Computed values

Q: What does HSE06 hybrid DFT give for Be on Al's site in wurtzite AlN [P63mc] (net spin 1 μB at charge 0 and 0 μB at charge -1)?
A: The configuration-coordinate difference ΔQ between the q = 0 and q = -1 equilibrium geometries is 2.08 amu^½ Å and the largest atomic displacement between the 0 and -1 charge states is 0.45 angstrom.

Q: What does B3LYP-D4/C-PCM give for the second transition state for cleavage of the Ti–O bond in the TiO2 cluster model Ti(OH)3-OTi(OH)3 by HF2⁻ in water (3 further explicit waters, etchant at 1 mol/L, a path on which the metal first binds the new group; at this point: Ti-F forms)?
A: The magnitude of the imaginary frequency ν‡ is 162 cm^-1, the Ti-F distance (forming bond) is 2.393 angstrom and the entering group–reaction centre–leaving group angle is 90 degrees.

Task: estimate the r²SCAN+rVV10 on rev-vdW-DF2 geometries result for an ordered monolayer of the thiol C6H5F9S (R-SH → RS* + ½ H2, R = 1H,1H,2H,2H-perfluorohexyl) on bare Ir(111) surface (3.14 × 10¹⁴ molecules/cm², 2 per cell) (remark: this kind of calculation missed its lab check; such changes were mostly too negative).
Answer: ΔWF upon coating -0.52 eV

Q: What does DD-r²SCAN give for In on Zn's site next to a vacancy of Zn in wurtzite ZnO [P63mc] (in its lowest form at each charge) (remark: not checked against measurements)?
A: The (-/0) thermodynamic transition level above the valence band edge is 1.33 eV, the pressure coefficient of the (0/-1) transition level relative to the valence band maximum is -17 meV/GPa and the pressure coefficient of E_C − ε(0/-1) is 33 meV/GPa.

Task: estimate the HSE06 hybrid DFT result for Ga-site B neighboring a missing As atom (B(Ga)–v(As)) in GaAs (gallium arsenide) (total magnetization (μB): 0 for q = +3, 1 for q = +2) (remark: one charge is never the lowest (negative U); such energies were too low in their lab check).
Answer: vertical emission energy for radiative electron capture at charge state +3 0.81 eV and vertical absorption energy for exciting a valence band electron to the defect at charge +3 0.53 eV

Q: What does r2SCAN meta-GGA give for an additional Ar atom in a-Ti35Al15N50 (in one cell, at the most stable site, with nearby atoms Ti 2.44, Al 2.70, N 2.70, N 2.76, Ti 2.89, Ti 3.03 Å away, without zero-point energy) (remark: not checked against measurements; the glass itself settled at a site, which makes this unsure; a most stable site has a host atom moved to another place, and a lower one may have been missed; a learned potential made the glass)?
A: The minimum solution energy per Ar atom, referenced to gaseous Ar is 2.36 eV.

Task: estimate the r²SCAN ΔSCF on r²SCAN+rVV10 geometries result for a Si atom (in Cl4Si2; bonded to 3 Cl and Si) of the adsorbed product of the step O-H* + O-Si(SiCl3)Cl2* → (O)2Si(SiCl3)Cl* + HCl (earlier: Si2Cl6 binds at O-H and loses Cl as HCl; SiCl3 = trichlorosilyl) on Si(100)-(2×1):H,OH with one of each on every dimer and all OH along the same edge of the row (coverage = 0.85/nm2) (remark: not checked against measurements; the surface is metastable, as it has a lower form; the product may have lower forms).
Answer: Si 2p3/2 BE shift (reference: Si attached to Si and 3 Cl in Si2Cl6 vapor) -1.78 eV, ΔBE_initial-state(Si 2p3/2) vs. Si bonded to 3 Cl and Si in Si2Cl6(g) -0.78 eV and relaxation contribution to the Si 2p3/2 chemical shift, referenced to silicon bonded to 3 Cl and one Si in the free Si2Cl6 molecule -1.00 eV

Q: What does DD-PBE0 on HSE06 geometries give for F on O's site next to Ti on Hf's site in HfZrO4 [Pc] (polar orthorhombic phase, Hf and Zr in alternate (001) planes, charge -1, spin 1, on the O site with 2 Hf and 1 Zr at a mean 2.11 Å, about C1 symmetry, nucleus: Ti with 6 O at 2.16 to 2.40 Å and 1 F at 2.19 Å, part of the defect and with the most spin) (remark: not checked against measurements)?
A: The ⁴⁷Ti quadrupolar coupling constant is -24.0 MHz.

Q: What does r²SCAN+rVV10 give for the reaction Si-CH3 + H2S → Si-SH + CH4 of one molecule with one Si-CH3 bond in amorphous porous organosilicate (SiCOH) with a 2:3 molar ratio of methyl groups to silicon (Si27C18O45H54 structural model) (initial state with the molecule next to the bond, one site chosen for a low-lying TS, bond length 1.84 Å, attacked Si neighbors: 3 O + 1 C, leaving C neighbors: 3 H + 1 Si, angles to the bond: 111°, 111°, 112°) (remark: the glass is a bond-switching model)?
A: The Bader effective charge of the Si being attacked is 3.15 e, the net atomic charge of the leaving C from Bader analysis is -0.75 e, the Bader charge on the S atom of the molecule is 0.05 e and the atoms-in-molecules (AIM) net charge of the transferred hydrogen is -0.02 e.

Q: What does rev-vdW-DF2 on r²SCAN+rVV10 geometries give for one Ar atom in TiSi2O6 in the amorphous state (at one cell's bottleneck, in a ring of 3 Ti, 4 Si and 7 O atoms, centred 2.19 Å from the nearest atom of the undisturbed glass, closest contact Ar to O 2.59 Å) (remark: not checked against measurements; a learned potential made the glass)?
A: The energy barrier for permeation from the gas phase to the highest saddle point on the most favourable path through the glass is 1.60 eV.

Task: estimate the r²SCAN+rVV10 result for a free-standing (11-20) film of 8 cation layers cut from hexagonal (P-3m1) La2O3 (indexed on a 3.9 × 3.9 × 6.1 Å cell, with 4 H2O taken up on each face per 41 Å² cell) (remark: not checked against measurements; some molecules are loosely bound and turn easily; sensitive to the arrangement of H).
Answer: d_1,2 (cation layers numbered from the higher-E_vac surface) 2.028 angstrom, d_2,3 (cation layers numbered from the higher-E_vac surface) 1.952 angstrom, d_3,4 (cation layers numbered from the higher-E_vac surface) 1.976 angstrom, d_4,5 (cation layers numbered from the higher-E_vac surface) 1.953 angstrom, d_5,6 (cation layers numbered from the higher-E_vac surface) 1.978 angstrom and d_6,7 (cation layers numbered from the higher-E_vac surface) 1.953 angstrom

Task: estimate the r²SCAN+rVV10 + transition-state theory with a kT/h prefactor result for an O dangling bond backed by one Hf near the amorphous HfO2/monolayer WS2 interface (1.4 Å into the amorphous HfO2 from interface 1, total charge 0, reaction: O-H → bare O + H on a nearby anion) (remark: one path at one site in one model; not checked against measurements).
Answer: log10(k_f/s⁻¹) with zero-point energy correction at 125 °C 4.9 and log10(k_f/s⁻¹) with zero-point energy correction at 400 °C 8.4

Q: What does PBEsol on HSE06 geometries give for Si-site Mg neighboring Si-site Sc (Mg(Si)–Sc(Si)) in 4H-silicon carbide (4H polytype, charge 0, spin 3/2, on the hexagonal site of Si and the quasi-cubic site of Si, about Cs symmetry, nucleus: Sc with 4 C at 2.10 to 2.15 Å, part of the defect, 2.1 Å from the atom with the most spin) (remark: transition-metal guests' couplings missed their lab check; the ground state is unsure)?
A: The isotropic component of the ⁴⁵Sc hyperfine interaction is -0.76 MHz and the ⁴⁵Sc dipolar hyperfine coupling constant T (A_∥ = a_iso + 2T) is 6.95 MHz.

Q: What does r²SCAN on HSE06 geometries give for Hf-site Sc neighboring Hf-site W (Sc(Hf)–W(Hf)) in monoclinic hafnium oxide (charge -1, spin 1, about C1 symmetry, nucleus: Sc with 7 O at 2.07 to 2.35 Å, part of the defect, 3.25 Å from the atom with the most spin) (remark: not checked against measurements)?
A: The ⁴⁵Sc quadrupolar coupling constant C_Q is -9.88 MHz.

Q: What does DFT (PBEsol) give for the band of the antisymmetric deformation of CH3 bonded to In (4 modes per cell) at the reacting site after the step InMe3 → InMe2* + Me* on clean Ru(0001) surface (1.0 nm² surface cell) (remark: such values missed their lab check in r2SCAN+rVV10; the product may have lower forms)?
A: The mean harmonic wavenumber weighted by IR intensity is 1363 cm^-1.

Q: What does ωB97M-V/SMD//B3LYP-D4 give for the aqueous cleavage of the Ge-Si bond of Ge(OH)2-Si on an edge of a ten-atom cage cut from silicon and capped with H, as on a (100) face, with Si elsewhere (a cluster model of SiGe) by OH⁻ (3 additional explicit H₂O, etchant at 1 mol L⁻¹, associative reaction path) (remark: this method missed its lab check)?
A: The G_rel of the reactant complex (RC) at 25 °C, with the infinitely separated reactants set to zero is 0.1 kJ mol⁻¹, the Gibbs energy of activation Δ‡G for TS1 measured from the isolated reactants (formation of the Ge-O bond, 25 °C) is 32.2 kJ mol⁻¹, the Gibbs free energy at 25 °C of adduct intermediate Int1 referenced to the infinitely separated reactants is 19.8 kJ mol⁻¹, the Gibbs free energy change at 25 °C from the separated reactants to the second intermediate, with the bond broken and a new group bonded to the central atom is 37.3 kJ mol⁻¹, the Gibbs free energy of TS3 (H transfer) relative to the separated reactants at 25 °C is 66.3 kJ mol⁻¹ and the G(product complex) − G(separated reactants) at 25 °C is -1.8 kJ mol⁻¹.

Q: What does r²SCAN+rVV10 on rescaled r²SCAN geometries give for I in an interstitial position (I(i)) in RhSi (rhodium silicide) [Pnma, orthorhombic] (I pushes one Si aside and takes its lattice position, HI/H2 atmosphere at 1 bar of each gas, barring compound formation) (remark: not checked against measurements; the lowest interstitial has a host atom off its site, which may take a high barrier to reach; the small cell strains the interstitial, raising its energy)?
A: The log10 of the iodine solubility (atoms per host atom) at 100 °C is -85.5, the log10 of the iodine solubility (atoms per host atom) at 400 °C is -49.8 and the log10 of the iodine solubility (atoms per host atom) at 800 °C is -33.1.

Q: What does HSE06 on r²SCAN geometries give for heavily Se-doped In2O3 (Ia-3) with 3.12% substitution on the In sublattice (9.5×10²⁰ cm⁻³) (ordered neutral dopants, site CN = 6 (O neighbors), undoped-host lattice (r2SCAN), site sym. 1, w/o SOC) (remark: not checked against measurements)?
A: The calculated E_g (undoped host) is 2.587 eV.

Task: estimate the r2SCAN meta-GGA result for Y at the Σ5 (001) twist grain boundary in fcc Cu (substituting for Cu 2.8 Å from the boundary plane, one solute atom per 0.64 nm²) (remark: this method missed its lab check).
Answer: solute binding energy relative to a substitutional site in bulk Cu, negative if bound -1.31 eV

Task: estimate the HSE06-D3(BJ)//r²SCAN+rVV10 with a ωB97M-V cluster correction result for the etch step (*Ge)GeBr3 + H(g) → *Ge• + GeHBr3(g) (H• breaking the last Ge-Ge back bond) on Ge(111), with one H on each top Ge atom (1.25 nm² cell) (remark: not checked against measurements).
Answer: energy of reaction between the separated reactants and the separated products -0.42 eV, ΔE_rxn (separated reactants → adsorbed products, before desorption) -0.96 eV and E_des of the gaseous product 0.55 eV

Task: estimate the HSE06 on r²SCAN geometries result for a Ga atom (neighbours O at 1.86, 1.87, 1.87 and 1.88 Å; nearest metal Zn at 2.83 Å; 4.24 Å from the defect) at an O vacancy holding one H (charge 0; as H on metal; the missing O was bonded to 2 Ga and 1 Zn; nearest metals Zn at 1.7 Å, Ga at 1.8 Å, Ga at 2.2 Å, Zn at 3.8 Å and Zn at 3.8 Å) in gallium zinc oxide (amorphous, 2 Ga per 1 Zn) (remark: not checked against measurements; a learned potential made the glass; the structure isn't a minimum in HSE06; it may ionize in a larger cell; this method's Ga and In couplings were 30 to 70% too small in two measured radicals; the isotropic part lacks core polarization; this form is never the stable one in HSE06).
Answer: Fermi contact term of the ⁶⁹Ga nucleus 124 MHz, ⁶⁹Ga hyperfine tensor principal component with the smallest absolute value 121 MHz, intermediate-magnitude ⁶⁹Ga A-tensor principal component 121 MHz and largest-magnitude principal value of the ⁶⁹Ga hyperfine tensor 130 MHz

Task: estimate the TASK on r²SCAN geometries result for Si-doped InN (P63mc, 6.25% of In sites substituted, 2.0×10²¹ cm⁻³) (periodic neutral impurities, r2SCAN lattice of the undoped host, spin-orbit coupling neglected) (remark: the same calculation in HSE06 missed its lab check).
Answer: m*_opt ∥ c (undoped host, rigid bands, same n) 0.498 m_0 and m*_opt ⊥ c (undoped host, rigid bands, same n) 0.539 m_0

Q: What does DFT (PBEsol) give for Mg on Si's site near Si on Co's site in CoSi2 (cobalt disilicide) [Fm-3m, cubic] (remark: not checked against measurements)?
A: The E_f − E_f(Mg_Co) is -0.71 eV.

Task: estimate the r2SCAN meta-GGA result for Ru at the coincidence interface of Mo(110) with Ru(0001) (most open Mo lattice site, one substitutional solute per 1.05 nm² of interface, 15:16 surface-cell coincidence, 24.7° rotation between lattices, Ru strain 3% / 0.9%) (remark: not checked against measurements; an idealized interface, with no sites tried inside the Ru).
Answer: solute binding energy relative to a substitutional site in bulk Mo, negative if bound -0.34 eV